Calculated properties

Calculations on Ca4La4IrRu in I4/mmm, #139 (ε_biax = -0.5% in the (001) plane) with GGA-PBEsol yield a lowest Γ-point phonon frequency excluding acoustic modes (imaginary reported as negative) of -31.39 cm^-1. With GGA-PBEsol, we obtain for AlB4N5 in Imm2, #44 (ε_biax = +1% in the (001) plane) a lowest Γ-point phonon frequency excluding acoustic modes (imaginary reported as negative) of 296.2 cm^-1, an average lattice thermal conductivity at 300 K of 176.2 W m-1 K-1 and a mean κ_lat of the monoisotopic crystal at T = 300 K of 199.3 W m-1 K-1. With PET-OMAD-S (machine-learned potential), we obtain for Mg4Sn3GeSb8 in P1, #1 a lowest Γ-point phonon frequency excluding acoustic modes (imaginary reported as negative) of 28.00 cm^-1. With r²SCAN, we obtain for Ge3TiO8 in Pmmm a lowest Γ-point phonon frequency excluding acoustic modes (imaginary reported as negative) of 122.8 cm^-1, an average lattice thermal conductivity at 300 K of 26.23 W m-1 K-1 and a mean κ_lat of the monoisotopic crystal at T = 300 K of 27.01 W m-1 K-1. With r²SCAN, we obtain for Pb2Sn2HgS5 in Cm, #8 (ε_biax = +1.5% in the (010) plane) a lowest Γ-point phonon frequency excluding acoustic modes (imaginary reported as negative) of 23.92 cm^-1. Calculations on Zn3Hg2Te5 in R3m, #160 with PET-MAD-S 1.6 (machine-learned potential) yield a lowest Γ-point phonon frequency excluding acoustic modes (imaginary reported as negative) of 19.23 cm^-1. With optB88-vdW, we obtain for vulcanite CuTe in Pmmn, #59 (ε_biax = +4.5% in the (001) plane) a lowest Γ-point phonon frequency excluding acoustic modes (imaginary reported as negative) of 67.69 cm^-1. Calculations on VTiS3Se in P3m1, #156 with rVV10 yield a lowest Γ-point phonon frequency excluding acoustic modes (imaginary reported as negative) of 35.32 cm^-1. Calculations on Fe3MgSn2 in P6/mmm with MACE-MPA-0 (machine-learned potential) yield a lowest Γ-point phonon frequency excluding acoustic modes (imaginary reported as negative) of 53.24 cm^-1. With PET-OMAD-S (machine-learned potential), we obtain for tetragonal WO3 in P4/ncc, #130 a lowest Γ-point phonon frequency excluding acoustic modes (imaginary reported as negative) of -38.68 cm^-1. Calculations on Y2HfO5 in Cmcm with r²SCAN yield a lowest Γ-point phonon frequency excluding acoustic modes (imaginary reported as negative) of 73.68 cm^-1, an average lattice thermal conductivity at 300 K of 10.07 W m-1 K-1 and a mean κ_lat of the monoisotopic crystal at T = 300 K of 10.09 W m-1 K-1. With PET-MAD-S 1.6 (machine-learned potential), we obtain for Mg2GeSn in I4/mmm, #139 a lowest Γ-point phonon frequency excluding acoustic modes (imaginary reported as negative) of 49.40 cm^-1. With PET-OMat-S (machine-learned potential), we obtain for V8Au in I4/mmm, #139 (ε_biax = +2% in the (001) plane) a lowest Γ-point phonon frequency excluding acoustic modes (imaginary reported as negative) of 97.96 cm^-1. With optB86b-vdW, we obtain for full-Heusler HfPd2Sn a lowest Γ-point phonon frequency excluding acoustic modes (imaginary reported as negative) of 93.37 cm^-1. Calculations on CoCuAu8 in Cmmm, #65 with PET-OMat-S (machine-learned potential) (remark: not the ground state; doubtful: it relaxed to a cell whose proportions differ from the given one's by over 8%) yield a lowest Γ-point phonon frequency excluding acoustic modes (imaginary reported as negative) of 49.50 cm^-1. Calculations on Mo3Nb in Cmcm, #63 with PET-OMAD-S (machine-learned potential) yield a lowest Γ-point phonon frequency excluding acoustic modes (imaginary reported as negative) of 163.2 cm^-1. Calculations on Ti2TaMo3 in Cmmm, #65 (uniaxially strained by +1% along [100]) with HSE yield a lowest Γ-point phonon frequency excluding acoustic modes (imaginary reported as negative) of 114.7 cm^-1. With MACE-MPA-0 (machine-learned potential), we obtain for SrPtCuZn in R3m, #160 a lowest Γ-point phonon frequency excluding acoustic modes (imaginary reported as negative) of 62.52 cm^-1. Calculations on Cs2Li4Br5Cl in I-42m, #121 (at 1.5 gigapascals) with LDA yield a lowest Γ-point phonon frequency excluding acoustic modes (imaginary reported as negative) of 54.13 cm^-1. Calculations on MgCd4Te5 in I-4m2 with PET-OMAD-S (machine-learned potential) yield a lowest Γ-point phonon frequency excluding acoustic modes (imaginary reported as negative) of 27.78 cm^-1. Calculations on ZrS3 in P2_1/m, #11 with r2SCAN+D3(BJ) yield a lowest Γ-point phonon frequency excluding acoustic modes (imaginary reported as negative) of 83.35 cm^-1. With LDA, we obtain for Ga3SbAs2 in I-4m2, #119 a lowest Γ-point phonon frequency excluding acoustic modes (imaginary reported as negative) of 57.16 cm^-1. With Stillinger-Weber (force field), we obtain for CdHg3ZnTe5 in Imm2 (at 2 GPa) a lowest Γ-point phonon frequency excluding acoustic modes (imaginary reported as negative) of 30.57 cm^-1. Calculations on ZrPdNiSi2 in I-4m2, #119 with HISS yield a lowest Γ-point phonon frequency excluding acoustic modes (imaginary reported as negative) of 108.2 cm^-1.